r2SCAN+rVV10 predicts that the (121) facet of Au2O4Sr (I4_1/a) (remark: about 0.4 eV more on a face of like energy) has a semilocal electron affinity χ = E_vac − E_C of 4.05 eV and an E_vac − E_VBM (semilocal DFT) of 6.01 eV.

r2SCAN+rVV10 predicts that the (101) facet of F5HoK2 (Pnma) (remark: 4f levels left out) has a semilocal electron affinity χ = E_vac − E_C of -0.31 eV and an E_vac − E_VBM (semilocal DFT) of 7.59 eV.

r²SCAN predicts that the (10-12) facet of Ca2O3Sr (P-3m1) has a semilocal electron affinity χ = E_vac − E_C of 0.21 eV.

r2SCAN+rVV10 gives the (010) facet of BiKO2 (C2/c) a semilocal electron affinity χ = E_vac − E_C of 1.90 eV and an E_vac − E_VBM (semilocal DFT) of 3.92 eV.